[r2SCAN+rVV10] α-cristobalite SiO2(101) with 4.9 single silanols per nm², etch step (*O)SnF3 + H2O(g) → *OH + SnF3(OH)(g) (H2O breaking the last Sn-O back bond; once the site has reacted with 2 HF; Sn in place of the reacting Si atom; the site also has a dative bond to *OH), 1.63 nm² cell (remark: other bonds change too): theoretical band gap E_g of the thin slab after reaction (surface states included, any gas-phase product removed) = 6.34 eV
[HSE06-D3(BJ)//r2SCAN+rVV10] β-Si3N4(0001) with 6.0 NH2 and 6.0 NH per nm², reaction N-H* + [Cu(iPr-amd)]2 → N-Cu2(iPr-amd)* + HiPr-amd (first ligand exchange; iPr-amd = N,N'-diisopropylacetamidinato), 1.50 nm² cell: theoretical band gap of the thin slab before the reaction step (surface states included) = 4.14 eV, pre-reaction HOMO level of the slab relative to E_vac = -4.87 eV, slab LUMO energy relative to vacuum before the reaction step = -0.73 eV, theoretical thin-slab E_g including surface states after reaction and desorption of any gaseous byproduct = 3.64 eV, position of the slab's highest filled level on the vacuum scale following the reaction and release of any volatile product = -4.38 eV, lowest unoccupied energy level of the product slab with respect to vacuum, without any gaseous by-product = -0.74 eV
[HSE06-D3(BJ)//r2SCAN+rVV10] otherwise bare Si(001)-2×1, reaction Br* + H* → HBr(g) (recombinative desorption) at facing atoms of two dimer rows (Si-Br and Ge-H), cell area 2.36 nm² (remark: a state with two lone dangling bonds may have a lower, spin-polarized form; its k-points omit Γ, so the gap may be too wide): theoretical thin-slab E_g including surface states after reaction and desorption of any gaseous byproduct = 0.95 eV, position of the slab's highest filled level on the vacuum scale following the reaction and release of any volatile product = -5.48 eV, lowest unoccupied energy level of the product slab with respect to vacuum, without any gaseous by-product = -4.53 eV
[r2SCAN+rVV10] Si(110):H (1 H per top Si), etch step (*Si)(*SiH)2SiF + H2O2(g) → (*SiH)2SiF(OH) + *Si(OH) (H2O2 breaking the Si-Si back bond), cell area 1.25 nm² (remark: its k-points omit Γ, so the gap may be too wide): theoretical initial thin-slab band gap including surface states = 2.08 eV, theoretical band gap E_g of the thin slab after reaction (surface states included, any gas-phase product removed) = 2.10 eV
[HSE06-D3(BJ)//r2SCAN+rVV10] Ge(110), with one H on each top Ge atom, etch step (*Ge)(*GeH)2GeF + HF(g) → (*GeH)2GeF2 + *GeH (HF breaking the Ge-Ge back bond), 1.36 nm² cell (remark: its k-points omit Γ, so the gap may be too wide): theoretical initial thin-slab band gap including surface states = 2.47 eV, E_HOMO (slab, before reaction, vs. vacuum) = -5.36 eV, lowest unoccupied level of the slab relative to the vacuum level before reaction = -2.88 eV, theoretical electronic gap of the thin slab model at the TS geometry, counting surface states = 2.18 eV, theoretical post-reaction thin-slab bandgap (products adsorbed, surface states included) = 2.49 eV